Q: What does r2SCAN+rVV10 give for BeB2CN4 [Cm]?
A: The density is 2.32 g/cm³, the energy above competing phases is 78 meV/atom and the cohesive energy is 6.36 eV/atom.

Q: What does DFT-r2SCAN give for PbZn19Sn2S19 [P3m1]?
A: The density is 4.51 g/cm³, the energy above competing phases is 29 meV/atom, the cohesive energy is 3.16 eV/atom and the states at Fermi level is 0.03 per eV per atom.

Q: What does DFT-PBEsol give for AuGaTe2 [I-42d]?
A: The density is 7.34 g/cm³ and the states at Fermi level is 0.00 per eV per atom.

Q: What does DFT-r2SCAN give for LiCaH3 [Pm-3m]?
A: The density is 1.77 g/cm³, the energy above competing phases is 30 meV/atom and the cohesive energy is 2.69 eV/atom.

Q: What does r2SCAN+rVV10 give for bismuth oxide iodate [P2_1/c]?
A: The density is 7.48 g/cm³, the energy above competing phases is 7 meV/atom and the cohesive energy is 3.42 eV/atom.

Task: estimate the r2SCAN+rVV10 result for Pb2NbS2 [R3m].
Answer: density 8.12 g/cm³, energy above competing phases 37 meV/atom, cohesive energy 4.64 eV/atom and states at Fermi level 0.36 per eV per atom

Q: What does DFT-r2SCAN give for SnSb2Te3 [P-3m1]?
A: The density is 6.61 g/cm³, the energy above competing phases is 145 meV/atom, the cohesive energy is 2.54 eV/atom and the states at Fermi level is 0.57 per eV per atom.

Task: estimate the DFT-r2SCAN result for AgAlGe [Ima2].
Answer: density 6.42 g/cm³, energy above competing phases 281 meV/atom, cohesive energy 3.19 eV/atom and states at Fermi level 0.38 per eV per atom